Computed values

At the r2SCAN level, Rb2PdC2 (P-3m1) shows an E_form of -0.04 eV/atom.
At the r2SCAN level, Pt2Ag3Au4 (C2/m) shows an E_form of -0.04 eV/atom.
According to r2SCAN+rVV10, Cs₃GdP₂S₈ (P2₁, monoclinic) has an E_form of -1.30 eV/atom.
According to r2SCAN, La3CuZn2 (P4/mmm) has an E_form of -0.25 eV/atom.
According to r2SCAN, CaNiAs (P6̄m2, hexagonal) has an E_form of -0.91 eV/atom.
At the r2SCAN level, Nb₃Fe₈Pt (R3m, rhombohedral) shows an E_form of -0.10 eV/atom.
At the r2SCAN+U level, MgMnV(PO₄)₂F₂ (P1̄, triclinic) shows an E_form of -2.70 eV/atom.
According to r2SCAN+rVV10, CsRb₄I₅ (R3̄m, rhombohedral) has an E_form of -1.72 eV/atom.
According to r2SCAN+U, NaPbMoF6 (P-31c) has an E_form of -2.78 eV/atom.
At the r2SCAN level, Cu₂SeS (I4̄2d, tetragonal) shows an E_form of -0.23 eV/atom.
At the r2SCAN level, TiNb₃C₂As₂ (P3m1, trigonal) shows an E_form of -0.84 eV/atom.
According to r2SCAN, Ti₂IrAuAl₂ (P6̄m2, hexagonal) has an E_form of -0.72 eV/atom.
According to r2SCAN+U+rVV10, LiTi₃Cl₈ (Cm, monoclinic) has an E_form of -1.92 eV/atom.
According to r2SCAN, Fe₃GaAl₂ (Pmmm, orthorhombic) has an E_form of -0.16 eV/atom.
According to r2SCAN, Y3CoIn3Ge2 (P-62m) has an E_form of -0.66 eV/atom.
According to r2SCAN, Sr₂Rh₄Bi₃ (Cmce, orthorhombic) has an E_form of -0.42 eV/atom.